Calculated properties

[r2SCAN+U shifted to the HSE06 gap] BaVF5 (space group P2_12_12_1): n_∞ = 1.55, ε_∞ = 2.41, real refractive index (589 nm) = 1.56, birefringence in the long-wavelength limit = 0.031, birefringence at a wavelength of 589 nm = 0.033, Abbe value = 75
[r²SCAN] Na2HPO4 (space group P21/c): volume per atom = 11 Å3/atom
[r2SCAN+rVV10] C26H34I2N6Ni (space group P-1): electron band mass = 9.20 m_e
[r2SCAN+U] Fr2LiMoF6 (space group Fm-3m): average Bader volume of Fr = 32.8 Å3, average Bader volume of Li = 4.1 Å3, average Bader volume of Mo = 12.4 Å3, average Bader volume of F = 14.9 Å3